Task: estimate the PBEsol result for (Ca, Hf) co-substituted perovskite SrTiO3 (4 Ca on Sr sites and 4 Hf on Ti sites per 8 formula units) (single stress-free SQS, space group P1, pseudocubic axes a ≤ b ≤ c, single-domain response at 0 K and constant strain) (remark: the same calculation in r2SCAN+rVV10 missed its lab check; the perovskite cell's tilts and polarity may come from its cation order; the cell is polar, so this may be a frozen ferroelectric's response; omits the quantum motion that keeps real SrTiO3 non-polar).
Answer: mean static permittivity 60.0, static permittivity along a 78.2, static permittivity along b 51.5 and static permittivity along c 50.3

Q: What does LDA give for polar orthorhombic (Pca21) Hf0.5Zr0.5O2 with Tb on 6.25% of the cation sites and compensating vacancies on 1.56% of the O sites (stress-free, one quasi-random Hf15Zr15Tb2O63 cell)?
A: The mean static permittivity (at fixed strain) is 22.9, the static permittivity along the long axis a (at fixed strain) is 20.0, the static permittivity along b (at fixed strain) is 24.5 and the static permittivity along the polar axis c (at fixed strain) is 24.3.

Task: estimate the PBEsol result for Hf0.5Zr0.5O2:Li (Pca2₁, 6.25% cation-site substitution, 4.69% of O sites vacant for charge balance) (stress-free, Hf15Zr15Li2O61 SQS supercell, one configuration) (remark: the polar phase is strongly distorted; linear only in small fields).
Answer: mean static permittivity (at fixed strain) 28.8, static permittivity along the long axis a (at fixed strain) 21.4, static permittivity along b (at fixed strain) 27.0 and static permittivity along the polar axis c (at fixed strain) 38.0

Q: What does LDA give for Hf0.75Zr0.25O2:Mg (Pca2₁, 6.25% cation-site substitution, 3.12% of O sites vacant for charge balance) (stress-free, Hf23Zr7Mg2O62 SQS supercell, one configuration)?
A: The mean static permittivity (at fixed strain) is 21.9, the static permittivity along the long axis a (at fixed strain) is 19.2, the static permittivity along b (at fixed strain) is 22.9 and the static permittivity along the polar axis c (at fixed strain) is 23.6.

Task: estimate the PBEsol result for polar orthorhombic (Pca21) ZrO2 with N on 1.56% of the anion sites and Cl on 1.56% of the anion sites (stress-free, Zr32O62NCl cell).
Answer: mean static permittivity (at fixed strain) 26.7, static permittivity along the long axis a (at fixed strain) 23.1, static permittivity along b (at fixed strain) 28.9 and static permittivity along the polar axis c (at fixed strain) 28.2

Q: What does r2SCAN+rVV10 with PBEsol's Born charges and ε∞ give for perovskite BaZrO3 with 1 La and 1 K co-substituted on the Ba site in 8 formula units (lowest-energy ordering found, zero-stress cell, space group P-4m2, pseudocubic lattice parameters a ≤ b ≤ c, single domain at 0 K under fixed strain) (remark: this method missed its lab check)?
A: The mean static permittivity is 49.0, the static permittivity along a is 47.1, the static permittivity along b is 47.1 and the static permittivity along c is 52.7.

Q: What does r2SCAN+rVV10 with PBEsol's Born charges and ε∞ give for (Sr, Hf) co-substituted perovskite BaTiO3 (1 Sr on Ba sites and 1 Hf on Ti sites per 8 formula units) (single-domain crystal at 0 K modeled by one zero-stress SQS, strain held fixed, space group R3m, pseudocubic lattice constants a ≤ b ≤ c) (remark: this method missed its lab check; the cell is polar, so this may be a frozen ferroelectric's response)?
A: The mean static permittivity is 43.7, the static permittivity along a is 43.7, the static permittivity along b is 43.7 and the static permittivity along c is 43.7.

Task: estimate the r2SCAN+rVV10 result for monoclinic ZrO2, space group P21/c, with Ca on 6.25% and Nb on 12.5% of cation sites (stress-free, Zr26Nb4Ca2O64 SQS supercell, one configuration).
Answer: mean static permittivity (at fixed strain) 21.1, lowest principal static permittivity (at fixed strain) 16.9, middle principal static permittivity (at fixed strain) 22.2 and highest principal static permittivity (at fixed strain) 24.1